First-principles data

Calculations on CH3CH2CH2* dissociation to CH3CH2CH* + H* on the TiN(100) surface exposing both N and Ti with harmonic transition-state theory on rev-vdW-DF2 (remark: this method missed its lab check on barriers) yield a decadic logarithm of the forward rate coefficient in s⁻¹ at 200 °C of -6.8, a decadic logarithm of the forward rate coefficient in s⁻¹ at 300 °C of -3.5, a decadic logarithm of the forward rate coefficient in s⁻¹ at 400 °C of -1.2 and a common logarithm of the rate constant of the back reaction in s⁻¹ per site, at 300 °C and unit coverages of 7.7.
With PBE0-D3(BJ)//ωB97X-D3(BJ), we obtain for dissociative ionization of gaseous Ag(PF3) by electron impact yielding Ag⁺ + PF3 + 2 e⁻ (remark: not checked against measurements) an Eth (thermochemical, 0 K) of 7.76 eV.
With PBEsol, we obtain for P42/nmc tetragonal HfO2, Y on 12.5% of cation sites, compensating O vacancies on 3.12% of O sites (stress-free, one quasi-random Hf28Y4O62 cell) (remark: not checked against measurements; the tetragonal cell is distorted, and is tetragonal only on average; the cell is held, and may deform if free) an ε∞ (mean) of 5.02.
Calculations on the reaction Ga(CH3)3(g) + H* → Ga(CH3)2* + CH4(g) (exchange with a surface group; the molecule's C atom bonds to the surface group's H atom, and the rest of the molecule stays on the surface) at a surface P atom on H-covered In0.5Ga0.5P(001)-2×2 (one H on each dimer, 1.28 nm² cell) with RPBE//r²SCAN+rVV10 (remark: not checked against measurements; one random arrangement of the alloy) yield a reactant adsorption energy (negative if bound) of 0.06 eV, a ΔE_rxn from the separated reactants to the separated products of -0.57 eV, an energy change from separated reactants to products still adsorbed on the surface of -0.42 eV and an energy of desorption of the gaseous product of -0.15 eV.
Calculations on gaseous AsClBr2 (name: dibromochloroarsine) with B2GP-PLYP-D3(BJ)//ωB97X-D3(BJ) (remark: not checked against measurements) yield an IE_ad of 9.89 eV, a vertical electron affinity of 0.49 eV, an EA_adiab of 1.96 eV and an anion vertical detachment energy of 3.81 eV.
Calculations on the noncentrosymmetric orthorhombic Pca2₁ polymorph of ZrO2 ((111) film at -2% biaxial strain, uniform polarization reversal through the tetragonal structure) with r2SCAN (remark: the same calculation in r2SCAN+rVV10 missed its lab check; real films switch at far lower fields) yield an ideal coercive field from the steepest point of the switching energy profile, forward of 8.2 MV/cm and an intrinsic Ec from the steepest slope of the path (backward) of 8.2 MV/cm.
Calculations on a surface Zn atom (bonded to 3 O, and to Cl of the adsorbate; 1.7 Å below the adsorbate-free surface's top heavy atom) beside reacted SiH2Cl2 (split into ClH2Si (on O and Zn) and Cl (on Ga)) on bare amorphous InGaZnO4 (coverage 0.86 per nm²) with HSE06 ΔSCF on r²SCAN+rVV10 geometries (remark: its lab check passed, but had no case like this; one small patch, and a learned potential made the glass; other products may be lower) yield a Zn 2p3/2 BE shift from the substrate signal of 0.52 eV.
Calculations on the gas-phase reaction GaMe2(iBu) → GaMe2 + iBu with a collision-limit estimate on ωB97M-V//PBE0-D3(BJ) (remark: not checked against measurements) yield a log10(k∞,max/s⁻¹) at 200 °C of -14.0, a log10(k∞,max/s⁻¹) at 300 °C of -8.2 and a log10(k∞,max/s⁻¹) at 400 °C of -4.0.
Calculations on interstitial H in amorphous In-Ga-Zn oxide (In:Ga:Zn = 1:2:1) (mean over sites) with HSE06 (remark: a learned potential made the glass; probably too shallow; leaves out levels buried in the valence band, so may be too shallow) yield an EKS − E_CBM for the occupied H level, q = -1 of -2.31 eV.
With optB88-vdW//rev-vdW-DF2, we obtain for the reaction Pt(CH3)3Cp(g) + 1/2 Si2H6(g) → PtSi(s) + CpH(g) + 3/2 C2H4(g) + 5/2 H2(g) (remark: this method missed its lab check, putting depositions too far uphill) a reaction energy (electronic) of -1.28 eV, a reaction free energy ΔG(T = 200 °C, pi = 1 bar for each gas) of -3.58 eV, a reaction free energy ΔG(T = 300 °C, pi = 1 bar for each gas) of -3.99 eV and a reaction free energy ΔG(T = 400 °C, pi = 1 bar for each gas) of -4.40 eV.
Calculations on the gas-phase electron-impact dissociative ionization IrH(CO)3 + e⁻ → CO⁺ + IrH(CO)2 + 2e⁻ with r²SCAN-D4//ωB97X-D3(BJ) (remark: not checked against measurements) yield an Eth (thermochemical, 0 K) of 15.99 eV.
Calculations on the reaction O-MoCl4* + BEt3 → O-MoEtCl3* + BEt2Cl (ligand swap with a co-reactant; following O-H* + MoCl5 → O-MoCl4* + HCl; the grafted Mo is bonded to one O of the surface) on α-cristobalite SiO2(101) with 4.9 Q3 silanols (single Si-OH) per nm² (1.63 nm² cell) with RPBE//r²SCAN+rVV10 (remark: not checked against measurements) yield an activation barrier from the adsorbed state of 1.28 eV, a transition-state energy relative to the separated reactants of 1.57 eV, a ΔE‡_rev (adsorbed products) of 0.64 eV and an overall energy barrier including desorption (largest rise from any state to a later one) of 1.57 eV.
With ωB97M-V/SMD//B3LYP-D4, we obtain for rupture of the silicon–carbon bond of the low-k organosilicate model compound SiF3-CH3 by the OH⁻ anion in an aqueous medium (2 further explicit waters, etchant at 1 mol/L, associative path) (remark: this method missed its lab check) a Gibbs free energy of activation ΔG‡ at 25 °C for the greatest climb from the reactants or any previously reached minimum of 141.8 kJ/mol, a per-bond log10 TST rate (rate in s⁻¹) for 1 M etchant at T = 25 °C of -12.0 and a log_10 of the per-bond second-order Eyring rate constant (M⁻¹ s⁻¹) at 25 °C in the dilute limit of -1.9.
Calculations on an O atom (bonded to 2 In and 1 Zn; 3.04 Å from the defect) at an O vacancy holding one H (charge -1; as H on metal; the missing O was bonded to 2 Ga and 2 Zn; nearest metals Ga at 1.3 Å, Zn at 1.8 Å, Zn at 2.0 Å, Zn at 3.1 Å and Ga at 3.6 Å) in amorphous In-Ga-Zn oxide (In:Ga:Zn = 1:3:6) with HSE06 on r²SCAN geometries (remark: such values missed their lab check; a learned potential made the glass; metals trap two of the electrons, and in HSE06 such forms are almost never as stable as charge +1; includes a lasting rearrangement of the glass) yield a ¹⁷O quadrupolar coupling constant C_Q of -4.50 MHz.
With rev-vdW-DF2, we obtain for SiHCl* → SiCl* + H* on Si-terminated HfSi(210) (b < c < a) a TS Si···H distance (bond cleavage) of 2.13 Å, a ν‡ (magnitude of the imaginary frequency, fixed slab) of 775 1/cm, a net Bader charge of the adsorbate at the transition state of -0.79 e and a ZPE correction to the forward barrier of -0.08 eV.
With HSE06, we obtain for an interstitial Y atom in silicon (Si) (in its lowest form at each charge) a lowest principal value of the defect elastic dipole, q = +2, Fermi energy at the valence-band maximum (expansion positive) of 15.1 eV, a second-largest principal value of the elastic dipole tensor Pij at q = +2 with the Fermi level at the valence band edge (positive sign for expansion) of 15.7 eV and an elastic dipole tensor, max. principal value (q = +2, EF at VBM, > 0 for expansion) of 15.7 eV.
Calculations on the threading dislocation with b = 1/3⟨11-23⟩ (mixed type) in aluminum nitride (AlN) in P63mc (Burgers vector 1/3⟨11-23⟩, line along [0001], glide plane (1-100), lowest core structure found, dipole array with cores 17 Å apart) with dielectric-dependent r²SCAN hybrid on r²SCAN geometries (remark: not checked against measurements; a split core, whose energy depends on the cell; the lowest core is split in two, so its energy depends on the cell) yield an E/L (core + elastic), average over two unlike cores of 4.455 eV/Å.
With CCSD(T) with measured sublimation enthalpies and rev-vdW-DF2's formation energy of the solid, we obtain for the reaction TaF5(g) + 13/4 SiH4(g) → TaSi2(s) + 5/4 SiF4(g) + 13/2 H2(g), per TaF5 consumed a reaction enthalpy at 298 K of -3.71 eV.
Calculations on tetrakis(dimethylamido)molybdenum adsorbed on a full inhibitor layer of (dimethylamino)trimethylsilane (bound by SiMe3(NMe2) → SiC5H14N* + ½ H2; 2.0 per nm²) on bare (110) face of molybdenum (1.54 nm² cell) with optB88-vdW//r²SCAN+rVV10 (remark: not checked against measurements) yield a ΔE_ads for the molecularly adsorbed state (negative = stable) of -0.81 eV.
Calculations on Zn incorporated on the B sublattice in cubic boron nitride (charge +1, 2 unpaired electrons, no free-carrier scattering) with r²SCAN + T-matrix and Boltzmann transport (remark: this method missed its lab check on dopants that give free carriers; the defect's scattering is probably a little low; leaves out scattering by the defect's spin or reorientation; rough, as its spin state depends on the k-points; sensitive to a small gap between the defect's levels) yield a κph (T = 300 K, n_def = 1 × 10¹⁷ cm⁻³) of 809 W m⁻¹ K⁻¹, a lattice thermal conductivity κL (300 K, 1e18 defects/cm³) of 774 W m⁻¹ K⁻¹, a phonon thermal conductivity at 300 K and a defect density of 1 × 10¹⁹ cm⁻³ of 619 W m⁻¹ K⁻¹, a κ_latt(300 K) at a defect concentration of 1×10²⁰ cm⁻³ of 305 W m⁻¹ K⁻¹ and a kL (300 K, defect conc. 1e21 cm⁻³) of 91.6 W m⁻¹ K⁻¹.
With LDA, we obtain for polar Pca2₁ HfO2 containing In on 6.25% of cation sites together with compensating O-site vacancies on 1.56% of O sites (stress-free, one quasi-random Hf30In2O63 cell, uniform polarization reversal with the polar and spacer layers swapping roles) (remark: not checked against measurements; another path to the same state is lower) a polarisation switching barrier of 135.6 meV per formula unit.
With a collision-limit estimate on PBE0-D3(BJ), we obtain for the gas-phase reaction Zr(OMe)4(OH2) → Zr(OMe)4 + H2O (remark: not checked against measurements; at the collision or kT/h limit) a log10(k∞,max/s⁻¹) at 300 °C of 13.1 and a log10(k∞,max/s⁻¹) at 400 °C of 13.1.
With harmonic transition-state theory on r²SCAN+rVV10//rev-vdW-DF2, we obtain for cleavage of oxygen from surface-bound MoO2Br2, with MoOBr2 and O both staying adsorbed, on tetragonal MoSi2(112) terminated by silicon (remark: the same calculation in rev-vdW-DF2 missed its lab check on barriers) a decadic logarithm of the forward rate coefficient in s⁻¹ at 200 °C of 12.6, a decadic logarithm of the forward rate coefficient in s⁻¹ at 300 °C of 12.6, a decadic logarithm of the forward rate coefficient in s⁻¹ at 400 °C of 12.6, a common logarithm of the rate constant of the back reaction in s⁻¹ per site, at 300 °C and unit coverages of 5.6 and a log10 γ at 300 °C, γ = reaction probability per gas-surface collision of 0.0.
With transition-state theory on HSE06-D3(BJ)//r²SCAN+rVV10, we obtain for the reaction O-H* + Hf(NMe2)4 → O-Hf(NMe2)3* + HNMe2 (Hf(NMe2)4 = tetrakis(dimethylamido)hafnium) at a full inhibitor layer of trichloro(propyl)silane (bound by Si(nPr)Cl3 + H* → SiC3H7Cl2* + HCl; 2.5 per nm²), less one molecule per cell, on amorphous HfO2 with 6.7 OH per nm² (1.19 nm² cell, gas at 10 Pa) (remark: not checked against measurements; a surface atom is drawn up, over an unknown barrier; from a constrained structure, not a true saddle; one patch of a glass that a learned potential made; the top may be a constrained point on the way into the layer; with estimated vibrations) a lg(r_net / s⁻¹) per site, competing pathways excluded, T = 150 °C of -7.8, a lg(r_net / s⁻¹) per site, competing pathways excluded, T = 250 °C of -7.4 and a lg(r_net / s⁻¹) per site, competing pathways excluded, T = 350 °C of -7.0.
Calculations on C on Si's site next to O on N's site in β-Si3N4 in P63/m (charge +1, Cs symmetry, local vibrational mode: the highest of 3, mainly a stretch of N-C) with HSE06 at r²SCAN's lattice yield a harmonic wavenumber of 1317 1/cm.
Calculations on the aqueous equilibrium [Sc(H2O)7]³⁺ + NH3 ⇌ [Sc(NH3)(H2O)7]³⁺ with ωB97M-V/SMD//B3LYP-D4 with no outer waters (remark: this method missed its lab check; the method's mean absolute error on like measurements is 8.1 log units) yield a log10 K_assoc at T = 25 °C of 1.8 and a standard Gibbs free energy of reaction at 25 °C of -10.5 kJ/mol.
Calculations on the BBrI + I channel of gas-phase BBrI2 dissociation with B2GP-PLYP-D3(BJ)//ωB97X-D3(BJ) (remark: not checked against measurements) yield a bond dissociation energy at 0 K of 3.36 eV.
Calculations on the reaction [Cu(C3H4N2)(H2O)2]⁺ + C3H4N2 ⇌ [Cu(C3H4N2)2]⁺ + 2 H2O in water (ligand, in any protonation state: imidazole) with ωB97M-V/SMD//B3LYP-D4 with no outer waters (remark: this method missed its lab check; the method's mean absolute error on like measurements is 8.1 log units) yield a log10 K_assoc at T = 25 °C of 7.2 and a standard Gibbs free energy of reaction at 25 °C of -41.1 kJ/mol.
Calculations on randomly distributed Ta_Hf substitutional defects in hafnium nitride (HfN) in Fm-3m (2.9 per 100 lattice sites, or 6% of the Hf sites) with r²SCAN on PBEsol geometries yield an electronic density of states at the Fermi energy, N(EF) of 0.27 states/(eV atom).
With rev-vdW-DF2, we obtain for the reaction cod* → cyclo[CCH2CH2CHCHCH2CH2CH]* + H* on Al-terminated θ-CuAl2(001) (cod: 1,5-cyclooctadiene) (remark: not checked against measurements) a reaction energy for separately adsorbed reactants and products of 0.16 eV.
Calculations on the Si(OH)3-CH3 + H2O reaction (aqueous, NH3-assisted, Si-C cleavage, low-k OSG cluster model) (3 further explicit waters, etchant at 1 mol/L, associative path) with B3LYP-D4/C-PCM (remark: this method missed its lab check) yield a Gibbs free energy increase at 25 °C between the two points that define the ωB97M-V barrier of 177.6 kJ/mol.
Calculations on an O atom (bonded to 2 In and 2 Zn; 2.66 Å from the defect) at an O vacancy holding one H (charge -1; as H on metal; the missing O was bonded to 2 In and 2 Zn; nearest metals Zn at 1.8 Å, In at 2.0 Å, Zn at 2.3 Å, In at 2.7 Å and In at 3.7 Å) in a-In–Ga–Zn–O with cation ratio In:Ga:Zn = 5:1:6 with HSE06 on r²SCAN geometries (remark: such values missed their lab check; a learned potential made the glass; it may ionize in a larger cell; metals trap two of the electrons, and in HSE06 such forms are almost never as stable as charge +1) yield a ¹⁷O quadrupolar coupling constant C_Q of -2.52 MHz.